DFT results

[r2SCAN] Sb₃Sr/a-HfSiO₄ (remark: a learned potential made the glass): work function of the parted electrode = 2.495 eV, unrelaxed work of separation = 1.277 J/m²
[r2SCAN] crystalline IrPt/a-ZrO₂, interfacial oxygen 4.5 nm⁻² (remark: a learned potential made the glass): work function of the parted electrode = 6.434 eV, unrelaxed work of separation = 2.313 J/m²